First-principles data

r2SCAN (VASP, unrelaxed) gives substitutional Se on Si site 1, coordinated by 4 Ti and 3 Si, on the film side of the interface between Si and amorphous Ti0.50Si0.50 (wide sample 1) a segregation energy with respect to a bulk site of -1.32 eV and a ΦBn shift of -0.00898 eV.

PET-MAD (a learned potential, unrelaxed) gives Ga substituting for Si in atomic plane 1 of the interface between amorphous Ti0.50(Si,Ge)0.50 and Si0.5Ge0.5 (site 1, coordinated by 2 Ge and 2 Si, sample 7) a segregation energy with respect to a bulk site of -0.0268 eV.

PET-MAD (a learned potential, unrelaxed) gives interstitial P in the amorphous film of an a-Ti0.50Si0.50/Si contact (site 3, 4 Ti and 4 Si neighbors, sample 17) a segregation energy with respect to a bulk site of 2.98 eV.

r2SCAN (VASP, relaxed) gives In for Si in plane 3 (site 2, with 4 Si as neighbours) at a contact of amorphous Ti0.50Si0.50 on Si, sample 1 a segregation energy with respect to a bulk site of -0.411 eV, a ΦBn shift of 0.373 eV and a dopant-induced volume change of 5.67 Å³.

HSE06 with spin–orbit coupling predicts that As substituting for Si in atomic plane 3 of the interface between amorphous Ti0.50(Si,Ge)0.50 and Si0.5Ge0.5 (site 1, coordinated by 3 Ge and 1 Si, sample 7) has a segregation energy with respect to a bulk site of -0.683 eV and a ΦBn shift of -0.959 eV.

PET-MAD (a learned potential, unrelaxed) predicts that P for Ge in the film (site 3, with 3 Ti and 4 Si as neighbours) at a contact of amorphous Ti0.33(Si,Ge)0.67 on Si0.5Ge0.5, sample 4 has a segregation energy with respect to a bulk site of -0.508 eV.

r2SCAN (VASP, relaxed) gives wide sample 7 of the contact of amorphous Ti0.50(Si,Ge)0.50 on Si0.5Ge0.5 with Ge replaced by S at plane 3, site 6 (1 Ge and 3 Si neighbours) a segregation energy with respect to a bulk site of -1.17 eV, a ΦBn shift of -0.201 eV and a dopant-induced volume change of -0.414 Å³.

HSE06 with spin–orbit coupling predicts that wide sample 9 of the a-Ti0.50(Si,Ge)0.50/Si0.5Ge0.5 interface with the Ge atom at film site 5 replaced by B (coordination shell of 2 Ti, 2 Ge and 2 Si) has a segregation energy with respect to a bulk site of -0.154 eV and a ΦBn shift of -0.0144 eV.

HSE06 with spin–orbit coupling gives Sb for Ge in plane 2 (site 7, with 1 Ti, 2 Ge and 1 Si as neighbours) at a contact of amorphous Ti0.50(Si,Ge)0.50 on Si0.5Ge0.5, wide sample 9 a segregation energy with respect to a bulk site of -1.43 eV and a ΦBn shift of -0.159 eV.

r2SCAN (VASP, relaxed) predicts that Ga substituting for Si in plane 3 (site 2, 4 Si neighbors) at the a-Ti0.50Si0.50/Si interface, sample 1 has a segregation energy with respect to a bulk site of -0.548 eV, a ΦBn shift of 0.353 eV and a dopant-induced volume change of -0.325 Å³.

PET-MAD (a learned potential, unrelaxed) gives wide sample 9 of the a-Ti0.50(Si,Ge)0.50/Si0.5Ge0.5 interface with the Ge atom at film site 33 replaced by Se (coordination shell of 5 Ti, 2 Ge and 1 Si) a segregation energy with respect to a bulk site of -1.81 eV.

r2SCAN (VASP, relaxed, force limit: 0.01, spin orbit: False) predicts that In for Ge in plane 1 (site 3, with 2 Ge and 2 Si as neighbours) at a contact of amorphous Ti0.50(Si,Ge)0.50 on Si0.5Ge0.5, sample 7 has a segregation energy with respect to a bulk site of -1.12 eV, a ΦBn shift of 0.380 eV and a dopant-induced volume change of 5.10 Å³.

r2SCAN (VASP, unrelaxed) predicts that the B dopant occupying Si site 4 in plane 2 of an amorphous Ti0.50Si0.50 contact to Si (1 Ti and 4 Si nearest neighbors, sample 15) has a segregation energy with respect to a bulk site of -0.47 eV and a ΦBn shift of 0.267 eV.